Simulation summary

La2Al2O (space group Fd-3m), (110) surface by r2SCAN → surface energy 0.96 J/m²
ordered Ta0.5Nb0.5N(102) surface (space group Pmm2) by r2SCAN → surface energy 3.20 J/m²
CaPb2Y7Bi6Te24(0001) surface (space group R3m) by r²SCAN+rVV10 → surface energy 0.14 J/m²
Zn2PdO4 (space group P4122), (112) surface by r2SCAN → surface energy 1.60 J/m²
Pb2Sc6N3S2(0001) surface (space group R-3m) by r2SCAN → surface energy 0.38 J/m²
La5NiBi2(100) surface (space group Pnma) by r2SCAN → surface energy 0.80 J/m²
Sc15N17 (space group P4/mmm), (110) surface by r²SCAN+rVV10 → surface energy 1.47 J/m²
LaB3N (space group I4/mmm), (110) surface by r2SCAN → surface energy 1.45 J/m²
Cu2BeSnTe4 (space group I-4), (112) surface by r²SCAN+rVV10 (remark: may be polar) → surface energy 0.51 J/m²
ScNbFeAl3(10-11) surface (space group R3m) by r2SCAN → surface energy 1.64 J/m²
Li5Ag5Sc6In4O20(203) surface (space group C2/m) by r2SCAN (remark: may be polar) → surface energy 1.07 J/m²
Th2O2Se(10-13) surface (space group P-3m1) by r2SCAN → surface energy 0.85 J/m²
Co3Ni2BeGe3 (space group P63/mcm), (10-12) surface by r2SCAN → surface energy 1.38 J/m²
CsKSn2O3 (space group R-3m), (0001) surface by r2SCAN → surface energy 0.20 J/m²
Hf3N(0001) surface (space group P6322) by r2SCAN → surface energy 2.42 J/m²
Be2BPN4(123) surface (space group I-4) by r2SCAN (remark: may be polar) → surface energy 2.96 J/m²
AcCdSbSe(110) surface (space group Pmmn) by r²SCAN+rVV10 → surface energy 0.72 J/m²
Zr3CuN (space group Cmcm), (011) surface by r2SCAN → surface energy 1.92 J/m²
Bi10Ge4O23 (space group P1), (311) surface by r2SCAN → surface energy 0.71 J/m²
CaCu7O12(100) surface (space group Im-3) by r2SCAN → surface energy 1.28 J/m²
Mn2Ti2F15(201) surface (space group P21) by r²SCAN+U+rVV10 → surface energy 0.20 J/m²
CrSi2N4(10-10) surface (space group P63/mmc) by r²SCAN+rVV10 → surface energy 3.80 J/m²
ordered Mg0.5Cd0.5As2(010) surface (space group Pc) by r2SCAN → surface energy 0.63 J/m²
Ti7C6(12-32) surface (space group R-3) by r2SCAN → surface energy 2.00 J/m²
ordered Hf0.5Zr1.5N(10-12) surface (space group P-3m1) by r2SCAN → surface energy 2.10 J/m²
Fe2CoSn (space group Cmcm), (010) surface by r2SCAN → surface energy 1.11 J/m²
CaGa3Si(100) surface (space group I4mm) by r2SCAN → surface energy 0.60 J/m²
Lu2RuAl (space group P4/mmm), (104) surface by r2SCAN → surface energy 1.59 J/m²
CaWN2(10-1) surface (space group P21/m) by r2SCAN → surface energy 0.86 J/m²
ScAl3N4 (space group Cm), (10-1) surface by r2SCAN → surface energy 1.94 J/m²
LiBaP(10-11) surface (space group P-6m2) by r2SCAN (remark: may be polar) → surface energy 0.81 J/m²
Heusler Ru2HfSn(111) surface (space group Fm-3m) by r²SCAN+rVV10 → surface energy 3.05 J/m²